{"compound": "α-germanium telluride(11-20) slab", "space_group": "R3m", "system": "d_slab = 10.4 Å", "method": "r²SCAN", "EA [eV]": 4.16, "experiment": "GeTe (R3m): electron affinity = 4.2 eV (2e+20 carriers per cm³, from Al-Al2O3-GeTe junction, tunnelling)"}
{"compound": "InS", "space_group": "C2/m", "method": "PBE+D3(BJ)", "cell parameter a [Å]": 11.69, "unit-cell parameter b [Å]": 3.973, "c lattice constant [Å]": 4.240, "calculated density [g/cm3]": 5.305, "average nearest-neighbour interatomic distance [Å]": 2.553, "β angle of the conventional unit cell [degrees]": 110.9, "experiment": "InS (Pnnm): density = 5.18 g/cm³"}
{"compound": "rhombohedral LiBiHf2O6", "space_group": "R3", "method": "PBEsol", "conduction-band effective mass [m0]": 0.62}
{"compound": "tetragonal PbSnO2", "space_group": "P4mm", "system": "two-dimensional crystal, 1 ML", "method": "MACE-MPA-0 (machine-learned potential)", "remark": "doubtful: it includes the strain energy of another functional's geometry", "formation energy [eV per atom]": -1.31}
{"compound": "cubic boron nitride(110) slab", "system": "d_slab = 19.1 Å", "method": "RPBE", "remark": "doubtful: it includes the strain energy of another functional's geometry", "E_surf [J m-2]": 2.85}
{"compound": "ilmenite-type lithium tantalate", "space_group": "R-3", "method": "PBEsol", "theoretical direct band gap [eV]": 4.422, "experiment": "LiTaO3 (R3c): smallest direct gap = 4.9 eV (298 K)"}
{"compound": "tetragonal CoNiSi4", "space_group": "P4/mmm", "method": "PW91", "DOS near E_F (about ±0.2 eV) [states/eV per atom]": 0.200}
{"compound": "monoclinic TaW2ZrSe5S3", "space_group": "Pm", "method": "LDA", "remark": "doubtful: it includes the strain energy of another functional's geometry", "formation energy [eV per atom]": -0.88}
{"compound": "rhombohedral GaAsP2Se6", "space_group": "R3", "system": "two-dimensional crystal, 2-layer", "method": "rVV10", "valence band maximum below the vacuum level [eV]": 5.22}
{"compound": "rhombohedral In4AlP3Sb2(010) slab", "space_group": "R3m", "system": "d_slab = 6.4 Å", "method": "PBE", "remark": "doubtful: it includes the strain energy of another functional's geometry", "E_surf [J m-2]": 0.51}
{"compound": "cuprite-type silver oxide(111) slab", "system": "d_slab = 8.1 Å", "method": "PBEsol", "valence band maximum below the vacuum level [eV]": 5.14}
{"compound": "cubic B4Sb3P", "space_group": "P-43m", "method": "B3LYP", "theoretical E_g [eV]": 2.06}